Simulation summary

When Cd6Cu [R-3, #148] is calculated with hybrid DFT (HSE06), the density of states within about 0.2 eV of the Fermi energy is 0.254 states/eV per atom.
When CrMn2Fe [Fm-3m, #225] is calculated with DFT (r2SCAN) (remark: doubtful), the volume per atom is 12.6 A^3/atom.
We ran optPBE-vdW on YbSb2O4I [P4/mmm] and found that its density of states within about 0.2 eV of the Fermi energy is 0.430 states/eV per atom.
We ran optPBE-vdW on Lu2Si2O7 (lutetium pyrosilicate) [Fd-3m, #227] and found that its conduction-band effective mass is 1.21 m0.
We ran DFT (PBEsol) on Mg4SSe3 [Pmn21] and found that its formation enthalpy is -1.27 eV per atom.
When NiAuSb4 [P4/mmm, #123] is calculated with DFT (r2SCAN), the formation enthalpy is 0.07 eV per atom.
When V3Se [I-42m, #121] (+4.5% [001] uniaxial strain, lateral dimensions fixed) is calculated with DFT (PBEsol), the density of states within about 0.4 eV of the Fermi energy is 0.985 states/eV per atom, the E_strained − E_unstrained is 24.17 meV atom⁻¹ and the axial stress under uniaxial loading (tensile positive) is 11.96 GPa.
We ran SevenNet-l3i5 (machine-learned potential) on MnFe6Ge6 [P6/mmm, #191] and found that its compression modulus is 132 GPa.
When stannite Cu2ZnGeTe4 is calculated with PET-OMAD-S (machine-learned potential), the volume per atom is 26.8 A^3/atom.
We ran DFT (PBEsol) on TaMnIrRh [I-4m2, #119] and found that its net magnetization is 0.00 μB/atom.
When W2AlC [P6_3/mmc, #194] is calculated with optB88-vdW, the density of states within about 0.2 eV of the Fermi energy is 0.673 states/eV per atom.
When Ti2V3Cu [R-3m] is calculated with DFT (LDA), the density of states within about 0.2 eV of the Fermi energy is 1.108 states/eV per atom.
When Au6Ge5 [C2/m, #12] (same cell size and shape as Au6Sn5) is calculated with hybrid DFT (HSE06), the density of states within about 0.4 eV of the Fermi energy is 0.361 states/eV per atom.
We ran r2SCAN+D3(BJ) on C10H6Cl2N2S2 [P-1, #2] (4 GPa) and found that its lattice parameter a is 5.690 angstrom, its b-axis lattice constant is 6.756 angstrom, its lattice constant c is 12.19 angstrom, its calculated density is 2.100 g cm⁻³, its mean nearest-neighbour (NN) spacing is 1.298 angstrom and its minimum first-shell coordination distance d_min of N is 1.294 angstrom.
When Sc5Ag4Zn [P4/mmm, #123] (uniaxially strained by -4.5% along [110]) is calculated with hybrid DFT (HSE06) (remark: doubtful), the E_strained − E_unstrained is 11.87 meV atom⁻¹.
When SrRhIrGe2 [I-4m2, #119] is calculated with hybrid DFT (HSE06), the theoretical electronic band gap is 0.00 eV.
When RbKOsO2F4 [Cm, #8] (16 GPa) is calculated with hybrid DFT (HSE06), the theoretical direct gap Eg,dir is 3.164 eV.
When ThSi2-type YSi2 [I41/amd] is calculated with PET-OMat-S (machine-learned potential), the Voigt–Reuss–Hill shear modulus is 23.72 GPa, the Hill Young's modulus EH is 64.91 GPa, the elastic stiffness c11 is 105.7 GPa, the elastic stiffness c12 is 81.32 GPa, the elastic stiffness c13 is 67.01 GPa and the elastic stiffness c33 is 101.1 GPa.
We ran DFT (PBEsol) on SnHg3S4 [Pmm2, #25] and found that its calculated density is 6.473 g cm⁻³, its mean nearest-neighbour (NN) spacing is 2.576 angstrom, its lattice parameter a is 4.201 angstrom, its b-axis lattice constant is 8.649 angstrom and its lattice constant c is 5.991 angstrom.
When CaRuFeP2 [I-4m2, #119] is calculated with DFT (LDA), the formation enthalpy is -0.99 eV per atom.
When Yb2O2Te [P-3m1, #164] (3 GPa) is calculated with DFT (r2SCAN) (remark: 4f levels left out), the hole effective mass mh* harmonically averaged over directions is 0.344 m0, the Voigt–Reuss–Hill shear modulus is 73.35 GPa, the Hill Young's modulus EH is 184.8 GPa, the elastic stiffness c11 is 210.7 GPa and the elastic stiffness c12 is 86.55 GPa.
When Sc5In2N7 [C2/m, #12] (C2/m ordered phase, 48% dissimilar pairs) is calculated with vdW-DF-cx, the volume per atom is 11.8 A^3/atom.
When CdZnSeTe [Pmm2] is calculated with DFT (PBEsol), the lattice parameter a is 4.250 angstrom, the b-axis lattice constant is 4.300 angstrom, the lattice constant c is 6.087 angstrom, the calculated density is 5.738 g cm⁻³ and the mean nearest-neighbour (NN) spacing is 2.559 angstrom.
When Ti5MoRh4 [P4/mmm] is calculated with hybrid DFT (HSE06), the volume per atom is 14.8 A^3/atom.